Computed values

According to binary-encounter-Bethe (BEB) theory on Hartree-Fock orbitals with an ωB97M-V threshold, gaseous Al(CF3)2 (name: bis(trifluoromethyl)aluminium) (remark: not checked against measurements) has a total ionization cross section at an incident electron energy of 70 eV of 10.0 Å², a total ionization cross section at an incident electron energy of 100 eV of 10.7 Å², a total ionization cross section at an incident electron energy of 200 eV of 9.84 Å², a total ionization cross section at an incident electron energy of 500 eV of 6.51 Å² and a total ionization cross section at an incident electron energy of 1000 eV of 4.15 Å².
According to ωB97M-V//PBE0-D3(BJ), the gas-phase reaction RhCp(cod) + NH3 → Rh(NH2)(cod) + CpH (cod: 1,5-cyclooctadiene) (remark: not checked against measurements; the saddle lies below the separated products; the barrier from the reactants' complex may be much higher) has a H_TS − ΣH(separated reactants) at 298 K, one step of 157.6 kJ mol⁻¹, a G_TS − ΣG(separated reactants) at 298 K and 1 bar, one step of 203 kJ mol⁻¹, a G_TS − ΣG(separated reactants) at 500 K and 1 bar, one step of 235 kJ mol⁻¹ and a G_TS − ΣG(separated reactants) at 700 K and 1 bar, one step of 267 kJ mol⁻¹.
At the ωB97M-V without VV10//ωB97X-D3(BJ) level, gaseous TaF5(C2H4) (name: (ethylene)pentafluorotantalum) (remark: not checked against measurements) shows a mean electronic polarisability at zero frequency of 9.77 Å3.
At the r²SCAN-D4//ωB97X-D3(BJ) level, the gas-phase dissociative electron attachment e⁻ + MoCl(OMe) → MoCl⁻ + OCH3 (remark: not checked against measurements; a ground state's spin is unsure) shows a 0 K thermochemical threshold energy of 2.28 eV.